Simulation summary

Crystal; Space group; System; Functional; Result
LaCoAs₂; C2/m, no. 12; cobalt-site copper, site fraction 1/8; PBEsol+DMFT; "largest lasting moment of a d shell in the paramagnet 0.531 μB; largest instantaneous moment of a d shell 1.481 μB"
MgYRh₂Si₂; C2/m, no. 12; -; PBEsol+DMFT; "largest lasting moment of a d shell in the paramagnet 0.050 μB; largest instantaneous moment of a d shell 1.114 μB; mass enhancement of the quasiparticles 1.042"
Ni₇Zn₃; C2/m, no. 12; -; PBEsol+DMFT; "largest lasting moment of a d shell in the paramagnet 0.231 μB; largest instantaneous moment of a d shell 0.993 μB; mass enhancement of the quasiparticles 1.855"
Y2NiPdAs2; Pmc21; -; PBEsol+DMFT; "largest lasting moment of a d shell in the paramagnet 0.022 μB; largest instantaneous moment of a d shell 0.961 μB; mass enhancement of the quasiparticles 1.050"
(101̄1) Ir₂Ni₃ surface; R3̄m, no. 166; film thickness 4.5 Å; PBEsol+DMFT; "largest lasting moment of a d shell in the paramagnet 0.593 μB; largest instantaneous moment of a d shell 1.073 μB; mass enhancement of the quasiparticles 1.833"
MnO; P4₂/mmc, no. 131; -; PBEsol+DMFT; "largest lasting moment of a d shell in the paramagnet 4.736 μB; largest instantaneous moment of a d shell 4.764 μB"
CaCoC₂O₆; R3̄, no. 148; neutral calcium antisite on the cobalt site, calculated in a cell of 40 atoms; PBEsol+DMFT; "largest lasting moment of a d shell in the paramagnet 2.868 μB; largest instantaneous moment of a d shell 2.892 μB"
Y₂CoNiB₂N₂; P4̄m2, no. 115; cobalt-site zinc, site fraction 1/4; PBEsol+DMFT; "largest lasting moment of a d shell in the paramagnet 0.168 μB; largest instantaneous moment of a d shell 1.442 μB"
NbMo; Fd3̄m, no. 227; -; PBEsol+DMFT; "largest lasting moment of a d shell in the paramagnet 0.088 μB; largest instantaneous moment of a d shell 1.765 μB; mass enhancement of the quasiparticles 1.096"
(110) MnRuCoGa surface; F4̄3m, no. 216; film thickness 4.1 Å; PBEsol+DMFT; "largest lasting moment of a d shell in the paramagnet 4.011 μB; largest instantaneous moment of a d shell 4.091 μB"
zinc-blende ZnTe; -; zinc-site titanium, site fraction 1/16; PBEsol+DMFT; "largest lasting moment of a d shell in the paramagnet 1.956 μB; largest instantaneous moment of a d shell 2.160 μB"
(100) LaPdNiSb₂ surface; P4/nmm, no. 129; film thickness 4.6 Å; PBEsol+DMFT; "largest lasting moment of a d shell in the paramagnet 0.088 μB; largest instantaneous moment of a d shell 1.008 μB; mass enhancement of the quasiparticles 1.168"
Pt3Al; P4/mbm; Cr substituting for Pt (site 1 of 3), 1 in 24; PBEsol+DMFT; "largest lasting moment of a d shell in the paramagnet 3.786 μB; largest instantaneous moment of a d shell 3.962 μB"
BaRhBiO6; P312; (11-20) surface, 5.4 Å film; PBEsol+DMFT; "largest lasting moment of a d shell in the paramagnet 0.031 μB; largest instantaneous moment of a d shell 1.412 μB"
Sc₂NiGa; P4/mmm, no. 123; -; PBEsol+DMFT; "largest lasting moment of a d shell in the paramagnet 0.093 μB; largest instantaneous moment of a d shell 1.030 μB; mass enhancement of the quasiparticles 1.133"
Ni₆In₂N; Fm3̄m, no. 225; indium-site germanium, site fraction 1/8; PBEsol+DMFT; "largest lasting moment of a d shell in the paramagnet 0.071 μB; largest instantaneous moment of a d shell 1.028 μB"